Computed values

ZnBa2CuO4 [P4/mmm] by DFT-r2SCAN → length of lattice vector a 3.882 angstrom, unit cell dimension c 9.300 angstrom, theoretical density 5.540 g/cm³, mean nearest-neighbour distance 2.065 angstrom, mean separation ⟨d⟩ between zinc and its 2 closest neighbors 1.758 angstrom
orthorhombic ZrTi₂N [No. 65] by r2SCAN+D3(BJ)-ATM+SOC → N(E) within ~0.4 eV of E_F 0.551 states/eV per atom
RhPtNiGa [F-43m], (110) surface, 8.4 Å film by N12 → electron work function 4.6 eV
monoclinic ZnPVO₅ [No. 15], neutral P vacancy (Vac_P), supercell size: 32 atoms by PBEsol+DMFT → largest lasting magnetic moment of any d shell in the paramagnetic regime 1.024 μ_B, instantaneous d-shell moment (maximum over sites) 1.604 μ_B
trigonal Pt₂Cu [No. 156], Ag-on-Cu substitution (Ag_Cu) (next to 3 Cu and 9 Pt), 1 out of 12 by SevenNet-0 (machine-learned potential) → energy of substitution 0.3 eV
trigonal Sr₃MgV₂O₉ [No. 164], Si-on-vanadium substitution (Si_V), 1 out of 6 by MS0 → net μ_spin per cell 1.001 μ_B, largest on-site spin moment 0.140 μ_B
tetragonal SrPd₂Ge₂ [No. 139], (100)-oriented surface, d_slab = 4.4 Å by optB88-vdW → N(E) within ~0.2 eV of E_F 0.699 states/eV per atom
monoclinic Nb₈V₂Mo [No. 12], (100)-oriented surface, d_slab = 15.1 Å by MACE-MPA-0 (machine-learned potential) → surface energy per unit area 2.3 J/m2
MnFe2Pt2Ni5 [P4mm] by DFT-PBEsol → length of lattice vector a 2.608 angstrom, unit cell dimension c 17.46 angstrom
Ta2Nb6AsP7 [Pm], neutral P vacancy (site 2 of 7), 32-atom cell, from the pure elements by DFT-PBEsol → formation energy 4.4 eV
tetragonal Ti₂IrRh₉ [No. 123], neutral Rh vacancy (V_Rh) (site 4 of 4), supercell size: 48 atoms by DFT-PBEsol → N(E) within ~0.4 eV of E_F 0.929 states/eV per atom
hexagonal LuAl₃C₃ [No. 194], neutral Lu vacancy (V_Lu), 56-atom cell, chemical potentials of the pure elements by DFT-PBEsol (remark: doubtful) → formation energy 6.4 eV